- Cd2MgTe3 (space group Cc), substitutional Pb on the Cd site (site 2 of 2), substitution level 1/12: AM05 (remark: doubtful: it includes the strain energy of another functional's geometry) substitutional energy 0.59 eV
- A15 V3As (space group Pm-3n), substitutional Zr on the vanadium site, substitution level 1/24: DFT-r2SCAN substitutional energy 1.35 eV
- WNiO4 (space group C2/m), substitutional Sb on the Ni site (site 2 of 2), substitution level 1/4: DFT-r2SCAN substitutional energy 2.83 eV
- Bi2IrMg6 (space group P31m), substitutional Ag on the Ir site, substitution level 1/6: DFT-r2SCAN (remark: doubtful) substitutional energy 0.73 eV